Computed values

## Si dangling bond (backed by three C) with added S near the interface of nitrided SiO2 on the polar faces of 4H-SiC, 0.7 Å inside 4H-SiC at interface 1 with nitrided SiO2 (Si face, (0001))
HSE06 results
remark: one site in one model; the site was built around H, so may be tight; a lower structure may be missing; its depth differs with its charge; not checked against measurements
passivation reaction energy (negative if exothermic) exchanging atoms with orthorhombic S8 (Fermi level at mid-gap of 4H-SiC): -0.34 eV
passivation reaction energy (negative if exothermic) from H2S, releasing H2 (Fermi level at mid-gap of 4H-SiC): 0.09 eV

## an O vacancy with added S near the interface of amorphous SiO2 on amorphous InGaZnO4, 0.7 Å into the amorphous InGaZnO4 from interface 2
HSE06 results
remark: one site in one model; a lower structure may be missing; not checked against measurements
passivation reaction energy with bulk orthorhombic S8 as atom reservoir (exothermic if negative), Fermi level at midgap of amorphous InGaZnO4: 0.86 eV
passivation energy, H2S in and H2 out, exothermic < 0, Fermi level at amorphous InGaZnO4 mid-gap: 1.29 eV